At the r²SCAN on r²SCAN+rVV10 geometries level, intact adsorbed Mo(C6H6)2 on bare Co(0001) (coverage 1.19 per nm²) (remark: partly dissociated, with a bond stretched by over 18%) shows a surface work function in the presence of the adsorbate of 3.10 eV.
At the RPBE//r²SCAN+rVV10 level, the ligand transfer F* + BCl3 → Cl* + BFCl2, which hands Cl to a top Al atom (originally bonded to 5 F; already with 1 Cl in place of as many F) on α-AlF3(01-12) at its fivefold site (1.92 nm² cell) (remark: not checked against measurements; other bonds change too; the ligand ends on another atom) shows an E_rxn, isolated reactants to isolated products of -0.12 eV.
At the r²SCAN level, Al on Ga's site at the As core of the 90° Shockley partial in GaAs in F-43m (Burgers vector 1/6⟨112⟩, line along ⟨110⟩, glide plane (111), core structure: glide set, with the double-period reconstruction, one defect per 16.0 Å of line) shows a shortest bond length of Al at the dislocation core in the 0 charge state of 2.46 Å, a Löwdin atomic charge of Al at the dislocation core (defect charge state 0) of 0.36 e, a core-centre distance of the minimum-energy site, charge 0 of 4.5 Å and a percentage excess in Voronoi volume, in the pristine core, at its preferred site in charge state 0 of 6.0 %.
At the HSE06 ΔSCF on r²SCAN+rVV10 geometries level, a Cl atom (in C2H6AlCl; bonded to Al, and to Si of the surface) of reacted AlMe2Cl (turned into C2H6AlClF (with F from the slab, on Si)) on F/Si(111) (1 ML, one F on each top Si) (coverage 0.87 per nm²) (remark: its lab check passed, but had no case like this; an idealized termination; other products may be lower) shows a Cl 2p3/2 binding energy (referenced to the vacuum level of the adsorbate-free surface, calibrated to one measured line) of 206.06 eV.
According to RPBE + harmonic transition-state theory on rescaled rev-vdW-DF2 geometries and vibrations, outward migration of hydrogen at the Al/Ru-terminated (110) surface of RuAl (1.3 H atoms/nm², from its most stable site up to 2.15 Å deep to that on the surface, no tunneling) (remark: not checked against measurements; almost no barrier, so only a formal rate) has a common logarithm of the first-order rate constant (s⁻¹) at 200 °C of 13.0, a common logarithm of the first-order rate constant (s⁻¹) at 300 °C of 13.1 and a common logarithm of the first-order rate constant (s⁻¹) at 400 °C of 13.1.
At the r²SCAN level, a vacancy of O next to interstitial H in HfZrO4 in Pc (on the O site with 2 Hf + 2 Zr neighbours at a mean 2.19 Å, net spin 0 μB at charge -1 and 1 μB at charge -2, in a metastable form at charge -2) (remark: one charge would lose its carrier to a band; from an extrapolated curve; such barriers missed their lab check, and real ones can be far lower) shows a classical barrier for electron capture at charge state -1 (configuration-coordinate diagram) of 0.15 eV and an Eb (Marcus), electron capture, q = -1 of 0.17 eV.
At the LAK ΔSCF on r²SCAN geometries level, a Zn atom (neighbours O at 1.99, 2.05 and 2.06 Å; H at 1.60 Å; nearest metal Zn at 2.70 Å; 1.6 Å from the defect) at an O vacancy holding two H (charge 0; as two H on metals; the missing O was bonded to 2 In and 2 Zn; nearest metals In at 2.2 Å, In at 2.2 Å, Zn at 2.4 Å, Zn at 3.1 Å and Zn at 3.1 Å) in amorphous multicomponent oxide with In, Ga and Zn cations in a mole ratio of 2:1:3 (remark: not checked against measurements; a learned potential made the glass) shows a Zn 2p core-level binding energy shift relative to the Zn average in the defect-free film of 0.25 eV.
According to rev-vdW-DF2, the band of the free N-H stretch of hydrogen-bonded NH2 bonded to Hf and Si (one mode per cell) at the reacting site before the step N-HfCl(NH2)2* + NH3 → N-Hf(NH2)3* + HCl (earlier: HfCl4 binds at N-H and loses Cl as HCl, then NH3 replaces the grafted group's Cl with NH2, releasing HCl (twice)) on NH2/NH-terminated β-Si3N4(0001) (6.0 NH2 nm⁻², 6.0 NH nm⁻²) (1.5 nm² cell) (remark: such values missed their lab check in r2SCAN+rVV10) has a vibrational frequency in the harmonic approximation of 3351 1/cm.
According to HSE06 on r²SCAN geometries, an In atom (bonded to 6 O; 2.69 Å from the defect) at interstitial H (charge +1; as a hydroxyl; nearest metals Zn at 2.5 Å, In at 2.7 Å, In at 2.8 Å, In at 2.8 Å and In at 3.4 Å) in amorphous multicomponent oxide with In, Ga and Zn cations in a mole ratio of 10:1:1 (remark: such values missed their lab check, which had only other elements; a learned potential made the glass) has a QCC C_Q for In-115 of -373 MHz.
According to transition-state theory on HSE06-D3(BJ)//r²SCAN+rVV10 with a CCSD(T) cluster correction, the reaction O-Ge(OEt)3* + H2O → O-Ge(OH)(OEt)2* + EtOH (co-reactant's ligand exchange; following O-H* + Ge(OEt)4 → O-Ge(OEt)3* + EtOH; the grafted Ge is bonded to one O of the surface) on OH-terminated α-cristobalite SiO2(101) with 4.9 OH nm⁻² as single silanols (1.63 nm² cell) (remark: r2SCAN+rVV10 missed its lab check on barriers; a higher saddle may lie on the way) has a log10 reaction rate (s⁻¹ per free site, from the gas, 1 Torr, 100 °C) of -4.9, a log10 reaction rate (s⁻¹ per free site, from the gas, 1 Torr, 200 °C) of -3.7, a log10 reaction rate (s⁻¹ per free site, from the gas, 1 Torr, 300 °C) of -3.0, a log10 reaction rate (s⁻¹ per free site, from the gas, 1 Torr, 400 °C) of -2.5, a log10(k/s⁻¹) from the adsorbed state at 100 °C of -2.7 and a log10(k/s⁻¹) from the adsorbed state at 200 °C of 0.3.
According to r²SCAN, an O atom (bonded to 3 In and 1 Zn; 3.43 Å from the defect) at an O vacancy holding two H (charge 0; as two H on metals; the missing O was bonded to 4 In; nearest metals In at 2.1 Å, In at 2.3 Å, In at 2.4 Å, In at 2.8 Å and Zn at 3.7 Å) in amorphous In-Zn-O with In:Zn = 2:1 (remark: not checked against measurements; a learned potential made the glass; with the core hole its sign may differ) has an initial-state O 1s core-level binding energy shift relative to the O average in the defect-free film of -0.04 eV and a defect-induced initial-state shift in the O 1s binding energy of the same atom of -0.04 eV.
According to r²SCAN, MgAl2O4 (magnesium aluminate) in Fd-3m (spinel structure, in tension along [111], other stresses relaxed) has a lateral strain in the [1-10] direction at 1% elongation of -0.2 %, a lateral strain in the [1-10] direction at 2.5% elongation of -0.5 %, a lateral strain in the [1-10] direction at 5% elongation of -0.8 %, a lateral strain in the [1-10] direction at 7.5% elongation of -1.2 %, a lateral strain in the [1-10] direction at 10% elongation of -1.4 % and a lateral strain in the [1-10] direction at 12.5% elongation of -1.6 %.
At the ωB97M-V/C-PCM//B3LYP-D4 level, the aqueous Zr(OH)F2-OZr(OH)3 + H2O2 reaction (Zr–O cleaved, etchant O–O bond preserved, ZrO2 cluster model) (3 further explicit waters, etchant at 1 mol/L, a path on which the metal first binds the new group) (remark: this method missed its lab check; in ωB97M-V/SMD it lies below a neighboring minimum, so is no barrier from that side; includes the metal's uptake of water; the metal may hold too few waters; forms with a further bridge, which can be much lower, were left out) shows a G(TS2) − G(separated reactants) for H transfer at 25 °C of -143.2 kJ mol⁻¹.
At the r²SCAN ΔSCF on r²SCAN+rVV10 geometries level, a surface O atom (bonded to Zn, and to Si of the adsorbate; 0.1 Å above the adsorbate-free surface's top heavy atom) beside the adsorbed product of the step O-H* + SiH(NMe2)3 → O-SiH(NMe2)2* + HNMe2 on hydroxylated wurtzite ZnO(0001), with 5.6 bridging OH per nm² (coverage 0.92 per nm²) (remark: its lab check passed, but had no case like this; the slab has an unscreened polarization field; the product may have lower forms) shows a final-state term of ΔEB(O 1s) relative to the substrate peak of 0.55 eV.
According to ωB97M-V//ωB97X-D3(BJ), the gas-phase abstraction SiCl(CH3)3 + Cl → SiCl(CH2)(CH3)2 + HCl (remark: this method missed its lab check on activation energies; the saddle lies below the separated products) has an activation enthalpy at 298 K relative to the separated reactants on the doublet surface of -8.4 kJ mol⁻¹.
According to rev-vdW-DF2, free-standing 2H-WS2 monolayer with an Mo interstitial inside the layer (remark: the same atoms are lower as another defect; such values missed their lab check) has a (+1/0) defect level above the top of the valence band of 0.02 eV, a (+1/0) defect level below the bottom of the conduction band of 1.85 eV, a (+1/0) transition level referenced to vacuum of -5.91 eV, a (0/−1) defect level above the top of the valence band of 2.06 eV, a (0/−1) defect level below the bottom of the conduction band of -0.19 eV and a (0/-1) transition level referenced to vacuum of -3.87 eV.